Within r2SCAN with HSE06 band edges, a Sn-on-Ba antisite (SnBa) in cubic BaSnO₃ (at the allowed chemical potentials that minimize its formation energy) (remark: further charges may be stable) is found to have a formation energy (E_F = E_g/2) of 0.74 eV.
Ba replacing Zr (BaZr) in monoclinic ZrO₂ (No. 14) was studied in r2SCAN meta-GGA (remark: the host may rearrange around Ba_Zr(+1); a lower state of Ba_Zr(+1) may be missing; the host may rearrange around Ba_Zr(0)), where its (+/0) CTL above the VBM equals 0.22 eV.
Within r2SCAN meta-GGA, a (0001) slab of MnCo₃Ga₂ intermetallic (No. 164) (top layer half a layer of Co, then Ga and Co and, on the other side, top layer half a layer of Co, then Ga) is found to have an avg. surface energy γ_s of 1.81 J/m^2 and an average tensile surface stress (τ_11 + τ_22)/2 of 2.2 N/m.
Within r2SCAN+rVV10, a (100) slab of C₆H₈ClCuN₂ (No. 15) (top layer 2 H, then H, from the bulk band edges) is found to have an ionization potential of 3.86 eV.
The complex formed by an Y-site vacancy and an interstitial H atom (V(Y)–Hᵢ) in bixbyite Y₂O₃ was studied in PBE0 (remark: the host may rearrange around v_Y–H_i(+1)), where its (+/2−) CTL above the VBM equals 1.91 eV.
A (001) slab of magnesium mercury tin arsenide MgHgSn₂As₄ (No. 82) (top layer half a layer of As, then HgSn, from the bulk band edges) was studied in HSE06 hybrid DFT, where its electron affinity χ equals 4.73 eV.
Within r2SCAN with HSE06 band edges, Si on Al's site in Al4TiO8 (C2/m) (site 4i at 0.46 0 0.29) (remark: further charges may be stable; Its formation energy is below zero at every Fermi level, so either the crystal takes up this defect in bulk, or a competing phase that would limit it isn't listed) is found to have a (+/0) CTL above the VBM of 3.17 eV and a donor ionization energy (+/0) of 1.01 eV.
Within r2SCAN with HSE06 band edges, C replacing N (CN) in Mg₂GaSbN₄ (No. 31) (4b (0.25, 0.18, 0.61), μ_i set by the competing phases the host would decompose into) is found to have a formation energy (E_F = E_g/2) of 4.85 eV.